First-principles data

compound, symmetry, case, functional, remark, result
Pb2ZrTiO6, R3m, "As on O's site, on the 9b site with 1 Zr + 1 Ti + 1 Pb neighbours at a mean 2.19 Å", HSE06 hybrid DFT, an unsure finite-size correction; the host's gap is unsure; not checked against measurements, (+5/+3) CTL above the VBM 2.13 eV; (+5/+3) CTL below the CBM 1.80 eV
hexagonal La2O3, "P-3m1, no. 164", point defect Ni_La, G₀W₀@r2SCAN + r2SCAN relaxation energies, less sure for a partly filled d or f shell; r2SCAN misplaces the host's 4f levels; the host's gap may be too narrow; not converged with the cell's size; not checked against measurements, (-2/-3) CTL above the VBM 4.45 eV